[MACE-MPA-0+D3(BJ) (machine-learned potential)] K2HgCl4 (space group C2/m), (001) surface, 13.8 Å film: surface energy σ = 0.19 J/m²
[MACE-MPA-0+D3(BJ) (machine-learned potential)] monoclinic rubidium tin trichloride (RbSnCl3) (space group No. 11), (100) surface, thickness t = 11.0 Å: surface energy σ = 0.22 J/m²